[HSE06 hybrid DFT] monoclinic HfO2 in P21/c, vacancy on the oxygen sublattice, charge -2, spin 1, on the O site with 4 Hf at a mean 2.20 Å, about C1 symmetry, nucleus: O with 4 Hf at 2.12 to 2.25 Å, 2.25 Å from the atom with the most spin (remark: the ground state is unsure): isotropic hyperfine parameter a for ¹⁷O = -5.85 MHz, axial component of the ¹⁷O hyperfine tensor, (A∥ − A_iso)/2 = -2.47 MHz, ¹⁷O CQ = -0.72 MHz, η = 0.30, spin-up minus spin-down electron count in the atom's Voronoi cell = 0.124 electrons, l = 0 projected spin population in the atom's PAW sphere = 0.001 electrons
[r²SCAN on HSE06 geometries] α-quartz SiO2 in P3221, fluorine interstitial defect paired with phosphorus substituting for silicon, charge +1, spin 1/2, about C1 symmetry, nucleus: O with 2 Si at 1.60 to 1.61 Å, 2.58 Å from the atom with the most spin (remark: HSE06, which gave the structure, may spread the hole too far; in a test radical the isotropic part was over 25% off the all-electron value): isotropic hyperfine parameter a for ¹⁷O = -9.38 MHz, axial component of the ¹⁷O hyperfine tensor, (A∥ − A_iso)/2 = -6.78 MHz
[HSE06 hybrid DFT] α-Al2O3, oxygen interstitial paired with carbon substituting for aluminum, charge 0, spin 1/2, about C1 symmetry, nucleus: O with 4 Al at 1.82 to 2.08 Å, 2.23 Å from the atom with the most spin (remark: this charge is never the stable one): isotropic hyperfine parameter a for ¹⁷O = -24.2 MHz, axial component of the ¹⁷O hyperfine tensor, (A∥ − A_iso)/2 = -9.92 MHz, ¹⁷O CQ = -2.10 MHz, η = 0.84, spin-up minus spin-down electron count in the atom's Voronoi cell = 0.054 electrons, l = 0 projected spin population in the atom's PAW sphere = 0.003 electrons